Computed values

formula  space group  case  method  remark  result
the reaction MoCp2* + H* → Mo(Cp)* + CpH* on Si-terminated hexagonal MoSi2(10-11)  -  -  harmonic transition-state theory on RPBE//rev-vdW-DF2  the surface itself rearranges; the path may rise further; only an estimate, as no saddle converged  log10 of the forward rate constant in s⁻¹ at 200 °C, per site at unit coverages 0.1; log10 of the forward rate constant in s⁻¹ at 300 °C, per site at unit coverages 2.5; log10 of the forward rate constant in s⁻¹ at 400 °C, per site at unit coverages 4.2
bare W(110)  -  band of the symmetric W-O stretch of O bonded to Mo and two W (mixed with the Mo-O stretch of O bonded to Mo and two W; one mode per cell) at the reacting site before the step MoO2Cl* → MoO2* + Cl* (earlier: MoO2Cl2 dissociates at its bond to Cl), 1.1 nm² cell  PBEsol  not checked against measurements; other bonds also changed, which the equation doesn't show  out-of-plane IR intensity per cell 1.1 km/mol
beta-Si3N4  P63/m  interstitial Fe, charge +2, 4 unpaired electrons, no free-carrier scattering, 1e20 defects/cm³, averaged over directions  r²SCAN + T-matrix and Boltzmann transport  this method missed its lab check on dopants that give free carriers; the defect's scattering is probably a little low; leaves out scattering by the defect's spin or reorientation; this method makes the pure crystal's conductivity far too high; rough, as an atom is too loosely held to be harmonic  defect-induced thermal resistivity at 300 K 2.6 m K/kW
a-InGaZnO4 functionalized with OH at 6.9 groups/nm²  -  N atom (in C8H19N2OW; bonded to C and W, and to Ga of the surface) of the adsorbed product of the step O-W(NtBu)2(NMe2)* + H2O → O-W(NtBu)2(OH)* + HNMe2 (earlier: W(NtBu)2(NMe2)2 binds at O-H and loses NMe2 as HNMe2), adsorbed at an areal density of 0.86/nm²  r²SCAN ΔSCF on r²SCAN+rVV10 geometries  its lab check passed, but had no case like this; one small patch, and a learned potential made the glass; the surface is metastable, as it has a lower form; the product may have lower forms  N 1s BE (vs. E_vac of the adsorbate-free surface, one-point calibration to experiment) 402.10 eV
MoCl5 on the N(CH3)2-modified Mo3Si(110) slab (silicon termination, initial N(CH3)2 surface density 3.0 per nm²)  -  surface cell area 1.35 nm²  r²SCAN+rVV10//rev-vdW-DF2  the same calculation in rev-vdW-DF2 missed its lab check on clean surfaces; the layer rearranges into a higher form than its reference, and a lower one may exist  adsorption energy E_ads (negative = bound) -3.45 eV
CH3CHI on I-precovered Ru(0001) (4.9 I/nm²)  -  surface cell area 1.02 nm²  rev-vdW-DF2  this method missed its lab check on clean surfaces  ΔE_form with CH4, HI and H2 gases as the energy reference 1.23 eV; shift in adsorption energy vs. the clean surface (positive if weaker) -0.65 eV
polar orthorhombic (Pca21) ZrO2 with Nd on 6.25% of the cation sites and compensating vacancies on 1.56% of the O sites  -  (001) film at -2% biaxial strain, one quasi-random Zr30Nd2O63 cell, uniform polarization reversal with the polar and spacer layers swapping roles  r2SCAN  the same calculation in r2SCAN+rVV10 missed its lab check; real films switch at far lower fields  intrinsic coercive field for forward switching, from the steepest slope of the energy path 8.6 MV/cm; backward intrinsic coercive field (maximum-slope estimate from the switching path) 3.2 MV/cm
aqueous H2O2/F⁻ oxidation of the Si-C bond of the cluster Si(OH)2F-CH2SiH3, modelling SiC or SiCO  -  3 extra explicit H2O, preassociated etchant at 1 mol/L, multistep oxidation  LC-ωPBE-D3(BJ)/SMD//B3LYP-D4  this method missed its lab check  largest free energy barrier at 25 °C measured from the reactants or any preceding minimum 167.1 kJ/mol; log10(k_Eyring/s⁻¹) per bond at 25 °C with 1 mol/L pre-associated etchant -16.5
cubic Y2O3  Ia-3  Bi on Y's site, on the Y site with 6 O neighbours at a mean 2.28 Å, net spin 0 μB at charge +2 and 1 μB at charge +1  HISS  one charge is never the lowest (negative U); such barriers missed their lab check, and real ones can be far lower  Marcus electron-capture barrier, q = +2 0.90 eV
AlH3(N(CH3)3) adsorbed on Al-terminated θ-CuAl2(001) precovered with 2.2 hfac per nm²  -  1.83 nm² cell, hfac: hexafluoroacetylacetonate  rev-vdW-DF2  this method missed its lab check on clean surfaces; the surface itself rearranges; the layer rearranges into a lower form than its reference; the layer has a lower arrangement that the search missed; the search may have missed a lower arrangement of the layer  adsorption energy E_ads (negative = bound) -2.02 eV
(001)-oriented polar orthorhombic Hf0.5Zr0.5O2 (space group Pca2_1) between short-circuited tantalum-terminated TaN(111) electrodes  -  8 cation planes thick, ordered alloy, rock-salt TaN strained to fit the film, abrupt single-domain model, polarization counted from cubic fluorite, with 1/2 N added for each outermost cation at its top interface, polarized toward the top interface, planes counted from the interface that the polarization points away from  r²SCAN+rVV10  not checked against measurements; an electrode reconstructed; the film became distorted at an interface  g(EF) for cation layer 7 0.031 per eV per cation; g(EF) for cation layer 8 0.11 per eV per cation
gaseous AlF(OH)2  -  name: fluorodihydroxoaluminium  binary-encounter-Bethe (BEB) theory on G0W0 levels//ωB97X-D3(BJ)  not checked against measurements  Maxwellian electron-impact ionization rate coefficient at Te = 2 eV 5.4e-17 m³/s; Maxwellian electron-impact ionization rate coefficient at Te = 3 eV 6.8e-16 m³/s; Maxwellian electron-impact ionization rate coefficient at Te = 5 eV 6.1e-15 m³/s; Maxwellian electron-impact ionization rate coefficient at Te = 10 eV 4e-14 m³/s
homogeneous gas reaction in which VCl4 and Al(C2H5)3 swap ligands to yield V(C2H5)Cl3 and Al(C2H5)2Cl  -  -  PBE0-D3(BJ)//ωB97X-D3(BJ)  not checked against measurements  ΔHr(T = 298 K) -67.8 kJ/mol
diamond cubic Si  Fd-3m  Bi on Si's site next to a vacancy of Si, in its lowest form at each charge  HSE06  the spin is unsure  ΔEf (q = +1, EF = E_VBM) at a hydrostatic volume change ΔV/V0 = -1.5% 12 meV; ΔEf (q = +1, EF = E_VBM) at a hydrostatic volume change ΔV/V0 = +1.5% -33 meV; E_f(ε) − E_f(0) for charge state q = +1 with EF at the VBM, biaxial strain ε = +2% in the (001) plane, most favorable orientation 34 meV; strain-induced shift in formation energy for the lowest-energy defect orientation, uniaxial stress along [110], -1% strain, q = +1, EF = E_VBM 0 meV; strain-induced shift in formation energy for the lowest-energy defect orientation, uniaxial stress along [110], +1% strain, q = +1, EF = E_VBM -28 meV
quartz (O2Si)  P3221  Tc_{Si}, total magnetization (μB): 2 for q = +1, 1 for q = 0  DD-r²SCAN  the spin is unsure  ΔQ (+1/0) 2.73 amu^½ Å; largest shift in atomic position between the relaxed +1 and 0 charge states 0.31 Å
Si–O bond cleavage in SiH(CH3)2-OSiH3 (silylated oxide or low-k film cluster model) by OH⁻ in aqueous solution  -  associative pathway, 3 additional explicit waters, etchant concentration 1 mol/L  ωB97M-V/C-PCM//B3LYP-D4  this method missed its lab check  largest free energy barrier at 25 °C measured from the reactants or any preceding minimum 53.8 kJ/mol; log10 of the per-bond transition state theory rate in s⁻¹ at 25 °C in 1 M etchant 3.4
clean GaAs(110) surface  -  reaction Sb2(g) → Sb2* (adsorption of a growth species), 1.35 nm² surface cell  r²SCAN+rVV10  not checked against measurements  adsorption energy E(surface + adsorbate) − E(surface) − E(free adsorbate) -1.83 eV
anatase-type TiO2 with Ti-site co-doping by 1 Dy and 1 Ta per 16 formula units  -  most stable configuration found, fully relaxed cell, P1 symmetry  HSE06 on r²SCAN+rVV10 geometries  not checked against measurements; 4f levels left out  computed Eg 3.69 eV
Ni(CH2CHCH2)2 on Al/Ni-terminated NiAl(110) with 2.1 preadsorbed CH3CH(CH2)CH3 per nm²  -  surface cell area 0.94 nm²  RPBE//rev-vdW-DF2  the same calculation in rev-vdW-DF2 missed its lab check on clean surfaces  adsorption energy E_ads (negative = bound) 1.42 eV; shift in adsorption energy vs. the clean surface (positive if weaker) 0.86 eV
the gas-phase ligand exchange Ta(CH3)3Br2 + Al(CH3)3 → Ta(CH3)4Br + Al(CH3)2Br  -  -  ωB97X-D3(BJ)  -  d(Ta–C) of the new bond in the first product 2.13 Å; BO_Mayer(Ta–C) of the new bond in product 1 1.11; q_Hirshfeld(Ta) in product 1 0.71 e; Al–Br internuclear separation for the new bond in the second-listed product 2.27 Å; BO_Mayer(Al–Br) of the new bond in product 2 1.12; Hirshfeld charge at the Al center of the second product 0.55 e
5-layer stack of H-MoTe2 in AbA BcB CaC BcB AbA stacking  -  stacking notation starts at the bottom, capitals mark anions  HSE06 on r²SCAN+rVV10 geometries  not checked against measurements  computed Eg 1.33 eV
oxygen interstitial near the heterointerface of an amorphous HfO2 film on amorphous InGaZn4O7  -  on the a-InGaZn4O7 side, 4.0 Å from interface 2, bonds: 1 O at charge +2, 4 Zn at charge -2  HSE06  one site in one model  net magnetic moment (spin only) in charge state +1 1 μ_B; nearest-neighbour distance of the O atom (O–O), q = +1 1.308 Å; IAO atomic charge of O for the defect in charge state +1 -0.29 e; largest atomic Hirshfeld spin population, on O, charge state +1 0.58 μ_B
Y_i in a-SiCN:H ([H] = 21 at.%)  -  q = +2, midgap Fermi level, mean over the most stable site in each supercell  HSE06 on r²SCAN geometries  not checked against measurements; the glass is a bond-switching model; the guest binds to a flaw of the glass in some cells; the glass settled further in some cells; charge or spin leaves the guest in some cells  solution energy (atomic Y reference) -5.20 eV
Lu-doped tetragonal (P42/nmc) HfO2 with Lu on 6.25% of cation sites and compensating vacancies on 1.56% of O sites  -  εxx = εyy = -2% referred to the polar phase's (111) plane, this phase's own lowest-energy orientation, one SQS realization, Hf30Lu2O63  r²SCAN+rVV10  not checked against measurements; the tetragonal cell is distorted, and is tetragonal only on average  computed Eg (counting any defect levels) 4.78 eV